Simulation summary

Crystal & Symmetry & Method & Remark & Hole effective mass (harmonic mean over directions) [m_0] \\
\hline
ZrPtS4 & P2/m, no. 10 & LDA & doubtful & 0.630 \\